crystal; space group; system; functional; remark; result; experiment
clausthalite (lead selenide); -; ε_biax = +0.8% in the (110) plane; PET-OMat-S (machine-learned potential); -; "strain energy Es 0.952 meV per atom; avg. in-plane stress (+ = tension) 0.619 GPa"; -
RuIrNiAl3; P4mm; -; MACE-MPA-0 (machine-learned potential); without LO-TO splitting; highest Γ-point phonon frequency 360 cm⁻¹; -
lanthanum copper oxyselenide (LaCuOSe); P4/nmm; using the LaCuOTe cell parameters; PBE0; -; calculated minimum direct band gap 2.535 eV; unstrained LaCuOSe (tetragonal, P4/nmm): band gap = 2.82 eV (direct)
TiSSe; P-3m1; -; PBE+D3(BJ); -; "density of states within about 0.4 eV of the Fermi energy 0.397 states/eV per atom; E − E(P-6m2 order, 0% unlike pairs) 0.551 meV per atom"; -
In2PtBi2; C2/c; ε_biax = +2.4% in the (001) plane; PET-OMat-S (machine-learned potential); -; V/N 27.2 Å³ per atom; -
bismuth oxyfluoride (BiOF); Pbcm; -; r2SCAN; -; E − E(P4/nmm) -2.07 meV per atom; -
Na2EuIn4; Cmcm; -; PBE+U; -; net magnetization 0.00 Bohr magnetons per atom; -
Zr3TiO8; Pmm2; -; SevenNet-0 (machine-learned potential); -; V/N 11.4 Å³ per atom; -
BaSrF4; P4/mmm; -; PBE; -; "minimum optical phonon frequency ω_min at the Γ point (imaginary modes negative) 101.9 cm⁻¹; relative permittivity εr (electronic contribution, averaged over directions) 2.286; n∞ (orientational average) 1.512; signed birefringence (nε − nω) 0.002"; -
Na2La2Sn3O10; I4/mmm; -; LDA; -; calculated minimum direct band gap 1.417 eV; -
AuLi3; Fm-3m; -; r2SCAN; -; "density of states within about 0.2 eV of the Fermi energy 0.298 states/eV per atom; average band velocity magnitude at EF 7.833 10⁵ m/s"; -
In2GaAlN4; I-4; -; PBE; -; calculated minimum direct band gap 1.016 eV; -
chalcopyrite zinc germanium arsenide; -; uniaxial strain ∥ [001]: -1%; PBE; -; "strain energy Es 0.506 meV per atom; uniaxial tensile stress (negative in compression) -0.660 GPa"; -
Nb2WMoSe8; Pmm2; uniaxial strain ∥ [001]: -0.75%; r2SCAN+D3(BJ); -; "distance from tungsten to the furthest atom in its first coordination sphere 2.554 Å; ⟨ε⊥⟩ 0.148 %"; -
silicon carbide (SiC); P6_3/mmc; -; PET-MAD-S 1.6 (machine-learned potential); -; E − E(R3m) 887.4 meV per atom; -
CsVBr3; P6_3/mmc; ε_biax = +3% in the (10-10) plane; r2SCAN; not the ground state; net magnetization 0.60 Bohr magnetons per atom; -